Computed values

Compound, Symmetry, System, Functional, Result, experiment
ordered Si2Te0.5S0.5, "P2_1/m, monoclinic", spin-unpolarized, r2SCAN+rVV10, crystallographic density D_x 3.22 g/cm^3; cohesive energy 4.18 eV atom⁻¹; total DOS at the Fermi energy 0.104 per eV per atom, -
CuNb8Mo3O30(O2), "P1, triclinic", -, r2SCAN meta-GGA, crystallographic density D_x 4.35 g/cm^3; decomposition energy ΔE_d (compound minus competing phases) 100 meV per atom; cohesive energy 6.06 eV atom⁻¹, -
Ag16PtSn7Te16Se8, "Pm, monoclinic", -, r2SCAN+rVV10, crystallographic density D_x 6.19 g/cm^3; decomposition energy ΔE_d (compound minus competing phases) 96 meV per atom; cohesive energy 3.10 eV atom⁻¹, -
rock-salt HfN, Fm-3m, no spin, r2SCAN meta-GGA, crystallographic density D_x 13.80 g/cm^3; cohesive energy 7.45 eV atom⁻¹; total DOS at the Fermi energy 0.298 per eV per atom, "HfN (Fm-3m): density = 13.8 g/cm³; HfN (cubic, Fm-3m): cohesive energy = 7.57 eV per atom (atomization energy from thermochemical data at 298 K)"
Zn2Te3O8, C2/c, -, r2SCAN meta-GGA, crystallographic density D_x 5.55 g/cm^3; decomposition energy ΔE_d (compound minus competing phases) -16 meV per atom; cohesive energy 3.77 eV atom⁻¹, -
SnBr2, Pnma, -, r2SCAN+rVV10, crystallographic density D_x 4.93 g/cm^3; decomposition energy ΔE_d (compound minus competing phases) -218 meV per atom; cohesive energy 2.95 eV atom⁻¹, "density = 4.92 g/cm³, cohesive energy = 2.71 eV per atom (heats of formation)"
TeS4O14, "P2_1/c, monoclinic", -, r2SCAN meta-GGA, crystallographic density D_x 2.99 g/cm^3; decomposition energy ΔE_d (compound minus competing phases) -14 meV per atom; cohesive energy 4.00 eV atom⁻¹, -
LaMgAl3O7, "Cmm2, orthorhombic", -, r2SCAN meta-GGA, crystallographic density D_x 3.96 g/cm^3; decomposition energy ΔE_d (compound minus competing phases) 149 meV per atom; cohesive energy 6.28 eV atom⁻¹, -